Simulation summary

## PtSiP₂ (P4̄m2, tetragonal), lattice parameters set to NiSiP₂ values
HISS results
calculated energy gap: 0.0 eV

## MgP₄ (P2₁/c, monoclinic), 7.5 GPa
M06-HF results
calculated minimum direct band gap: 4.984 eV

## Ca₃In₆BiSb₂ (C2/m, monoclinic)
HSE06 results
near-Fermi-level density of states (DOS, window half-width ≈ 0.4 eV): 0.363 states/eV per atom
CaIn₂Bi–CaIn₂Sb mixing energy (P4/mmm endmembers as reference): 0.341 meV atom⁻¹

## BeO2 (Pa-3)
PBEsol results
remark: without LO-TO splitting
highest Γ-point phonon frequency: 941 cm⁻¹

## PdZn₇ (Fm3̄m, cubic)
r2SCAN results
near-Fermi-level density of states (DOS, window half-width ≈ 0.2 eV): 0.220 states/eV per atom

## SnVS₄ (P2/m, monoclinic)
LDA results
magnetic moment per atom: 0.1 μB/atom

## ScRhCuAl (F4̄3m, cubic)
PET-OMAD-S (machine-learned potential) results
polycrystalline longitudinal elastic wave velocity vl: 5.345 km s⁻¹
isotropic aggregate VS: 2.527 km s⁻¹
elastic-constant Debye temperature TD: 346.3 K

## InSb (Cmcm), +1.2% biaxial strain in the (010) plane
SevenNet-0 (machine-learned potential) results
remark: doubtful
lowest Γ-point phonon frequency excluding acoustic modes (imaginary reported as negative): 12.82 cm⁻¹

## KMgBiCl₆ (P312, trigonal)
PBEsol results
lowest Γ-point phonon frequency excluding acoustic modes (imaginary reported as negative): 33.24 cm⁻¹
orientationally averaged electronic relative permittivity εr,∞: 3.061
long-wavelength refractive index n∞ averaged over polarisation directions: 1.750
double refraction (ne − no): -0.155

## rucklidgeite (PbBi₂Te₄)
rVV10 results
lowest Γ-point phonon frequency excluding acoustic modes (imaginary reported as negative): 28.78 cm⁻¹

## TaNbRu (Fmm2)
r2SCAN+D3(BJ)+SOC results
near-Fermi-level density of states (DOS, window half-width ≈ 0.4 eV): 0.804 states/eV per atom
Ta₂Ru–Nb₂Ru mixing energy (I4/mmm endmembers as reference): -1.568 meV atom⁻¹

## BaMgPtO₃ (C2/m, monoclinic)
PBEsol results
Voigt–Reuss–Hill shear modulus: 43.94 GPa
E_VRH: 114.5 GPa
VRH Poisson's ratio: 0.303
polycrystalline longitudinal elastic wave velocity vl: 4.491 km s⁻¹
isotropic aggregate VS: 2.386 km s⁻¹

## ScAl₂Si₂ (P3̄m1, trigonal)
sX-LDA results
near-Fermi-level density of states (DOS, window half-width ≈ 0.2 eV): 0.303 states/eV per atom

## Ca₄Se₂BrCl₃ (Cm, monoclinic)
PBEsol results
formation energy from the elements: -2.3 eV per atom

## TiNi₃Pt (Cm, monoclinic)
SevenNet-l3i5 (machine-learned potential) results
isotropic aggregate VS: 2.290 km s⁻¹
elastic-constant Debye temperature TD: 329.8 K

## V₄Ni (C2/m, monoclinic), +1.5% (001) biaxial strain
MEAM (force field) results
lowest Γ-point phonon frequency excluding acoustic modes (imaginary reported as negative): 147.0 cm⁻¹